scalar-relativistic r2SCAN run on free pair of neutral potassium and zirconium atoms, lowest electronic state found, positive if the Zr end is positive finished: dipole moment (0.25 Å apart) = 2.29 D, dipole moment (0.3 Å apart) = 1.69 D, dipole moment (0.35 Å apart) = 0.70 D, dipole moment (0.4 Å apart) = 0.92 D, dipole moment (0.45 Å apart) = 0.73 D, dipole moment (0.5 Å apart) = 0.57 D
B2GP-PLYP-D3(BJ)//ωB97X-D3(BJ) run on appearance of O⁺ from gaseous NbOF₃ under electron impact (co-products: NbF₃ + 2 e⁻) (remark: not checked against measurements; a ground state's spin is unsure) finished: thermochemical threshold energy at 0 K = 21.57 eV
r2SCAN+rVV10 with PBEsol's Born charges and ε∞ run on a (001) superlattice of rock-salt SrO and BaO, 2 and 1 cation planes in turn, stress-free, space group I4/mmm, pseudocubic axes a ≤ b, single domain at 0 K and fixed strain (remark: not checked against measurements) finished: permittivity between fields of ±1 MV/cm (normal to the layers) = 35.1, polarization induced by 1 MV/cm (normal to the layers) = 3.02 μC/cm², energy density stored at 1 MV/cm (normal to the layers) = 1.48 J/cm³
RPBE + transition-state theory with r2SCAN vibrations run on the Lu adatom on Al-terminated L12 Al3Lu(110), ideal cut, lowest-energy termination (remark: the same calculation in r2SCAN missed its lab check on pure metals' adatoms; its lowest form is Lu on Al's site plus Al adatom; this ideal face wouldn't be stable in equilibrium) finished: log10 of the defect's own diffusion coefficient in cm²/s at 300 °C (across [001]) = -11.1, log10 of the surface mass-transport diffusivity δD in cm³/s at 100 °C (across [001], stoichiometric crystal) = -31.3, log10 of the surface mass-transport diffusivity δD in cm³/s at 300 °C (across [001], stoichiometric crystal) = -23.6, log10 of the surface mass-transport diffusivity δD in cm³/s at 400 °C (across [001], stoichiometric crystal) = -21.4
r2SCAN+rVV10 on rescaled PBEsol geometries run on Ni in Fm-3m, cadmium impurity atom on the (111) facet, unreconstructed, with the B step (close-packed, with a triangular microfacet), on the vicinal (332) surface with terraces 11.3 Å wide, one Cd per 7.3 Å of step, with Cd as an adatom on the terrace, in an hcp hollow finished: magnetic moment of Cd = 0.0 μB
r²SCAN run on amorphous InGaZnO_x (In/Ga/Zn molar ratio 4/2/3), O atom (bonded to 4 In; 2.49 Å from the defect) at an O vacancy holding one H (charge -1; as H on metal; the missing O was bonded to 3 In; nearest metals In at 1.4 Å, In at 2.1 Å, In at 2.3 Å, Zn at 2.9 Å and Zn at 3.3 Å) (remark: not checked against measurements; a learned potential made the glass; it may ionize in a larger cell; metals trap two of the electrons, and in HSE06 such forms are almost never as stable as charge +1; without the cell's charged background, about 0.2 eV higher per unit of positive charge; with the core hole its sign may differ) finished: initial-state O 1s binding-energy shift (relative to its element's mean in the defect-free film) = -0.55 eV, initial-state O 1s binding-energy shift (relative to the same atom without the defect) = 0.17 eV
r2SCAN+rVV10//rev-vdW-DF2 run on decomposition of surface-bound CH₃C(CH₃)NC(CH₃)(O)O to surface-bound CH₃C(CH₃)NC(CH₃)O and oxygen adatom on Cu(111) (remark: not checked against measurements) finished: reaction energy (each species adsorbed separately) = -0.18 eV
GGA-PBEsol run on w-Zn₀.₆₇Mg₀.₃₃O with Li at 8.33% of the metal sites and charge-balancing vacancies at 4.17% of the O sites, stress-free, one quasi-random Zn28Mg16Li4O46 cell, single domain (remark: not checked against measurements) finished: piezoelectric constant e33 = 1.37 C/m², piezoelectric constant e31 = -0.54 C/m², piezoelectric constant e15 = -0.42 C/m², piezoelectric constant e31,f of a clamped film = -1.28 C/m²
r²SCAN run on amorphous InGaZnO_x (In/Ga/Zn molar ratio 4/1/1), O atom (bonded to 3 In and 1 Zn; 2.88 Å from the defect) at an O vacancy (charge 0; the missing O was bonded to 2 In and 1 Ga; nearest metals In at 1.6 Å, In at 1.8 Å, Ga at 2.8 Å, In at 3.2 Å and In at 3.9 Å) (remark: such values missed their lab check; a learned potential made the glass; includes a lasting rearrangement of the glass) finished: quadrupole coupling C_Q of ¹⁷O = 2.88 MHz, field-gradient asymmetry η = 0.16
r2SCAN+rVV10 run on one O atom on free-standing monolayer h-BN with a single N vacancy, the relaxed defect's two sides differ, and one is called the upper (remark: r2SCAN+rVV10 missed the one such barrier measured) finished: energy relative to the free atom (at the transition state for passing through) = -9.06 eV, energy relative to ½ O2 (at the transition state for passing through) = -6.25 eV, energy relative to an adatom on the pristine sheet (at the transition state for passing through) = -7.51 eV
r2SCAN + a Boltzmann size-effect model run on rock-salt TiC in Fm-3m, (110) top surface, current in that plane and perpendicular to [1-10], single crystal with fully diffuse surfaces (remark: not checked against measurements; its bulk resistivity comes from a calculation that missed its lab check) finished: thin-film resistivity at 295 K (5 nm thick) = 26.3 μΩ cm, thin-film resistivity at 295 K (10 nm thick) = 19.8 μΩ cm, thin-film resistivity at 295 K (20 nm thick) = 15.9 μΩ cm
optB88-vdW//rev-vdW-DF2 run on the reaction BOH* → OH* + B* on Ru(0001) (remark: not checked against measurements) finished: reaction energy (each species adsorbed separately) = 1.05 eV
ωB97M-V/SMD//B3LYP-D4 run on wet-etch step in which HF and H₃O⁺ in water jointly break the Si-O bond of the SiO₂ cluster model Si(OSiH₃)₂Cl-OSiH₃, 3 further explicit waters, etchant at 1 mol/L, its parts already together, associative path (remark: this method missed its lab check) finished: electronic energy of the product complex relative to the separated reactants = -43.8 kJ/mol
LAK on r2SCAN geometries run on a-InGaZnO₄ model prepared by cooling at 270 K/ps, O atom (bonded to 1 In, 2 Ga and 1 Zn; 2.62 Å from the defect) at an O vacancy (charge 0; the missing O was bonded to 1 In, 1 Ga and 2 Zn; nearest metals Zn at 1.7 Å, Zn at 1.7 Å, Ga at 1.7 Å, In at 2.4 Å and In at 3.4 Å) (remark: such values missed their lab check; a learned potential made the glass; includes a lasting rearrangement of the glass) finished: quadrupole coupling C_Q of ¹⁷O = -1.99 MHz
r2SCAN-D4//ωB97X-D3(BJ) run on gaseous TaI, name: tantalum monoiodide (remark: not checked against measurements; includes a large, rough spin-orbit shift; probably a little low, as the bonds to iodine come out too short) finished: anion vertical detachment energy = 1.59 eV
B2GP-PLYP-D3(BJ)//ωB97X-D3(BJ) run on the gas-phase dissociative ionization e⁻ + GaMe(SiMe3) → Ga(SiMe3)⁺ + CH3 + 2 e⁻ (remark: not checked against measurements) finished: thermochemical threshold energy at 0 K = 8.20 eV
r2SCAN-D4//ωB97X-D3(BJ) run on gas-phase negative-ion formation process BaS + e⁻ → S⁻ + Ba (remark: not checked against measurements) finished: thermochemical threshold energy at 0 K = 2.86 eV
PBEsol on rescaled r2SCAN geometries run on OsAl in Pm-3m, H at a vacancy trap on the Os sublattice, H next to 1 Os and 4 Al, including the vacancy's formation, H taken from H2 gas, removed Os referred to the pure element (remark: not checked against measurements) finished: solution energy (without zero-point energy) = 1.07 eV, solution energy (with zero-point energy from r2SCAN) = 1.14 eV
r²SCAN run on rock salt GaN with Mg on 33.3% of the cation sites and Nb on 16.7% of the cation sites, stress-free, one quasi-random Ga24Mg16Nb8N48 cell (remark: the same calculation in r2SCAN+rVV10 missed its lab check) finished: energy relative to the wurtzite phase = 277.3 meV per formula unit
PBEsol on rescaled r2SCAN geometries run on single H atom inserted into amorphous Ti₄₂Si₈N₅₀, in one cell, at the most stable site, with nearby atoms Ti 1.91, Ti 1.94, Ti 2.16 Å away, without zero-point energy (remark: not checked against measurements; a learned potential made the glass) finished: solution energy at the most stable site (per atom, from H2 gas) = -0.78 eV
LDA on r2SCAN+rVV10 geometries run on free-standing (111) slab of polar orthorhombic (Pca21) ZrO₂ with 5 cation layers, polar axis c, with 1 × (O²⁻ added on the positive face and O²⁻ taken off on the negative face) per 46 Å² cell (remark: not checked against measurements) finished: energy of the crystal that it was cut from relative to the bulk monoclinic (P21/c) phase = 40.1 meV per cation, vacuum level at the polarization's positive face minus that at its negative face = 0.17 eV
r²SCAN run on CuAl₂ in I4/mcm, Mo dissolved, rich limits set by the pure elements or spontaneous vacancies, ignoring other compounds (remark: this method missed its lab check) finished: equilibrium activation energy of diffusion by Al vacancies, from its most stable site (Cu-rich) = 2.05 eV, equilibrium activation energy of diffusion by Al vacancies, from its most stable site (Al-rich) = 2.28 eV
harmonic transition-state theory on r2SCAN+rVV10//rev-vdW-DF2 run on the reaction CH2CHCO* + O* → CHCHCO* + OH* on Co(0001) (remark: the same calculation in rev-vdW-DF2 missed its lab check on barriers) finished: log10 of the forward rate constant in s⁻¹ (200 °C, per site at unit coverages) = 3.4, log10 of the forward rate constant in s⁻¹ (300 °C, per site at unit coverages) = 5.1, log10 of the forward rate constant in s⁻¹ (400 °C, per site at unit coverages) = 6.4, log10 of the backward rate constant in s⁻¹ (300 °C, per site at unit coverages) = 5.4
rev-vdW-DF2 run on an adlayer of PF3 on Ni/Si-terminated NiSi(010) (axes b < a < c), 1.16 nm² cell (remark: the surface itself rearranges) finished: work function (4.3 per nm²) = 5.40 eV, mean Bader charge per adsorbate (4.3 per nm²) = -0.25 e, work function (5.2 per nm²) = 5.39 eV, mean Bader charge per adsorbate (5.2 per nm²) = -0.21 e